First-principles data

| formula | space group | case | theory | remark | result | observed |
|---|---|---|---|---|---|---|
| Ti2CuPdAl2 intermetallic | C2/m | - | SevenNet-0 (machine-learned potential) | - | bulk modulus K 126 GPa | - |
| Zn2Hg2STe3 | Pm | P = 4 GPa | hybrid DFT (HSE06) | - | calculated direct band gap 0.390 eV | - |
| 10H-ZnS | - | -1.6% biaxial strain parallel to (0001) | DFT-LDA | - | calculated direct band gap 2.090 eV | unstrained ZnS (zincblende, F-43m): band gap 3.54 eV (300 K, direct) |
| CdBeSi2As4 | I-4 | - | PET-MAD-S 1.6+D3(BJ) (machine-learned potential) | without LO-TO splitting | top zone-centre optical mode 499 cm^-1 | - |
| Ti2Nb2N3 | I4/mmm | - | hybrid DFT (HSE06) | without LO-TO splitting | top zone-centre optical mode 618 cm^-1 | - |
| WNb5 intermetallic | C2/m | in the WMo5 lattice | DFT (PBEsol) | - | density of states N(E) averaged over approximately EF ± 0.2 eV 1.044 states/eV per atom | - |
| S | P3221 | +0.75% [0001] uniaxial strain | rVV10 | doubtful: it relaxed to a cell whose proportions differ from the given one's by over 8% | E_strained − E_unstrained 0.483 meV atom⁻¹; longitudinal stress in uniaxial tension (+) or compression (−) 0.914 GPa | - |
| ZnKSO4F | C2/c | - | r2SCAN+D3(BJ)-ATM | - | ΔHf -1.99 eV atom⁻¹ | - |
| indium gallium aluminum nitride In2GaAl2N5 | I-4m2 | - | TPSSh | - | calculated direct band gap 1.673 eV | - |
| LaLu2In | P4/mmm | - | PBEsol+SOC | - | density of states N(E) averaged over approximately EF ± 0.2 eV 0.905 states/eV per atom | - |
| ordered Sn0.125Ge0.875 | I-42m | - | DFT (r2SCAN) | - | ΔHf 0.02 eV atom⁻¹ | - |
| Ni6SiAs | P4/mmm | - | HISS | - | bulk modulus K 235 GPa | - |